Calculated properties

Formula; Case; Theory; Remark; Oxygen-17 quadrupolar coupling C_Q [MHz]
amorphous InGaZnO4 of low density (4.75 g/cm³); "O atom (bonded to 1 In, 1 Ga and 1 Zn; 3.81 Å from the defect) at interstitial H (charge -1; as a hydroxyl; nearest metals Ga at 2.4 Å, Zn at 2.7 Å, In at 2.7 Å, In at 2.9 Å and Ga at 2.9 Å)"; HSE06 on r2SCAN geometries; "such values missed their lab check; a learned potential made the glass; it may ionize in a larger cell; metals trap two of the electrons, and in HSE06 such forms are almost never as stable as charge +1"; 5.38